Simulation summary

Formula & Space group & System & Theory & Average lattice thermal conductivity at room temperature from the Boltzmann transport equation with a machine-learned potential [W/(m K)] & κ$_{ph}$ at room temperature along the most thermally conductive direction, from the BTE using a machine learning potential (MLP) [W/(m K)] & Boltzmann-transport lattice thermal conductivity κ$_l$ along the poorest-conducting direction at room temperature from a machine-learned force field [W/(m K)] & Ratio of κ$_L$ along the most conductive direction to that along the least conductive at room temperature (Boltzmann transport, ML interatomic potential) & Isotropic average of κ$_l$ at room temperature in the absence of isotopic disorder (MLFF-based Boltzmann transport calculation) [W/(m K)] & Mode-averaged relative phonon linewidth ⟨Γ/ω⟩ (MLFF + BTE, 300 K) [%] \\
\hline
Na$_2$Be$_2$O$_3$ & No. 12 & temperature: 300 & Boltzmann equation in PET-MAD, on a structure that the potential relaxed and DFT didn't & 9.29 & 13.06 & 5.72 & 2.28 & 9.29 & 2.1 \\
CsSbO$_3$ & No. 11 & temperature: 300 & Boltzmann equation in PET-OMAD, on a structure that the potential relaxed and DFT didn't & 0.77 & 1.46 & 0.29 & 4.97 & 0.77 & 6.9 \\